Compound & Symmetry & Theory & Result \\
\hline
Ce3(BO3)2Cl3 & P63/m & r2SCAN+U & ⟨V_Bader⟩(Ce) 17.8 Å³; ⟨V_Bader⟩(B) 1.5 Å³; ⟨V_Bader⟩(O) 13.3 Å³; ⟨V_Bader⟩(Cl) 26.3 Å³ \\
Ba3LuRuIrO9 & P6_3mc & DFT (r2SCAN) & ⟨V_Bader⟩(Ba) 22.4 Å³; ⟨V_Bader⟩(Lu) 11.2 Å³; ⟨V_Bader⟩(Ru) 9.7 Å³; ⟨V_Bader⟩(Ir) 11.5 Å³; ⟨V_Bader⟩(O) 12.7 Å³ \\
Rb3AcPu2Te6 & C2/m & r2SCAN+rVV10 & ⟨V_Bader⟩(Rb) 30.3 Å³; ⟨V_Bader⟩(Ac) 27.5 Å³; ⟨V_Bader⟩(Pu) 23.9 Å³; ⟨V_Bader⟩(Te) 52.4 Å³ \\
Li4CeO4 & Cmcm & DFT (r2SCAN) & ⟨V_Bader⟩(Li) 2.9 Å³; ⟨V_Bader⟩(Ce) 17.4 Å³; ⟨V_Bader⟩(O) 16.9 Å³ \\
Ni3Pt & Pnma & DFT (r2SCAN) & ⟨V_Bader⟩(Ni) 10.6 Å³; ⟨V_Bader⟩(Pt) 16.3 Å³ \\
BaPd3In5 & Cmcm & DFT (r2SCAN) & ⟨V_Bader⟩(Ba) 30.2 Å³; ⟨V_Bader⟩(Pd) 24.5 Å³; ⟨V_Bader⟩(In) 22.5 Å³ \\
Sr2Pd3Bi5 & Cmc2_1 & r2SCAN+rVV10 & ⟨V_Bader⟩(Sr) 19.3 Å³; ⟨V_Bader⟩(Pd) 23.2 Å³; ⟨V_Bader⟩(Bi) 30.1 Å³ \\
La6MnGe2S14 & P3 & DFT (r2SCAN) & ⟨V_Bader⟩(La) 20.8 Å³; ⟨V_Bader⟩(Mn) 11.6 Å³; ⟨V_Bader⟩(Ge) 12.1 Å³; ⟨V_Bader⟩(S) 27.6 Å³ \\
MgRu3Si2 & P4/mmm & DFT (r2SCAN) & ⟨V_Bader⟩(Mg) 5.1 Å³; ⟨V_Bader⟩(Ru) 18.3 Å³; ⟨V_Bader⟩(Si) 9.5 Å³ \\
GeH2At2 & C2/m & r2SCAN+rVV10 & ⟨V_Bader⟩(Ge) 20.6 Å³; ⟨V_Bader⟩(H) 9.8 Å³; ⟨V_Bader⟩(At) 48.3 Å³ \\
Sr2RhAu3Ge4 & P-4m2 & DFT (r2SCAN) & ⟨V_Bader⟩(Sr) 18.4 Å³; ⟨V_Bader⟩(Rh) 21.4 Å³; ⟨V_Bader⟩(Au) 25.2 Å³; ⟨V_Bader⟩(Ge) 18.6 Å³ \\
TaIrS4 & Pmn2_1 & r2SCAN+rVV10 & ⟨V_Bader⟩(Ir) 15.0 Å³; ⟨V_Bader⟩(Ta) 11.5 Å³; ⟨V_Bader⟩(S) 22.4 Å³ \\